Computed values

## AlYI (space group P-3m1)
anisotropic Eliashberg theory in PBEsol results
superconducting temperature by anisotropic Eliashberg theory: 0.0 K

## In3CdSb4 (space group P-43m)
anisotropic Eliashberg theory in PBEsol results
superconducting temperature by anisotropic Eliashberg theory: 0.0 K

## MoTaHf (space group Imma)
anisotropic Eliashberg theory in PBEsol results
superconducting temperature by anisotropic Eliashberg theory: 0.7 K

## InTi2N MAX phase
anisotropic Eliashberg theory in PBEsol results
superconducting temperature by anisotropic Eliashberg theory: 1.3 K
experiment: superconducting temperature 7.3 K (Cr2AlC type, polycrystal, resistivity)

## LiPt2Ga (space group I4/mmm)
anisotropic Eliashberg theory in PBEsol results
superconducting temperature by anisotropic Eliashberg theory: 0.0 K

## Tc2HfSb (space group Fm-3m)
anisotropic Eliashberg theory in PBEsol results
superconducting temperature by anisotropic Eliashberg theory: 0.0 K

## C14 Laves phase KAu2 (space group P63/mmc)
anisotropic Eliashberg theory in PBEsol results
superconducting temperature by anisotropic Eliashberg theory: 0.0 K

## MoTiHfB2 (space group Amm2)
anisotropic Eliashberg theory in PBEsol results
superconducting temperature by anisotropic Eliashberg theory: 1.2 K

## Ag2YLu (space group Fm-3m)
anisotropic Eliashberg theory in PBEsol results
superconducting temperature by anisotropic Eliashberg theory: 0.0 K

## Au2Th (space group P6/mmm)
anisotropic Eliashberg theory in PBEsol results
superconducting temperature by anisotropic Eliashberg theory: 0.0 K

## TaNbB4 (space group P6/mmm)
anisotropic Eliashberg theory in PBEsol results
superconducting temperature by anisotropic Eliashberg theory: 9.8 K

## Zn4Li5 (space group P-3m1)
anisotropic Eliashberg theory in PBEsol results
superconducting temperature by anisotropic Eliashberg theory: 0.6 K